First-principles data

TPSS gives BiSbO4 (Cmmm) (+2.4% [010] uniaxial strain) a calculated VBM–CBM gap of 1.04 eV.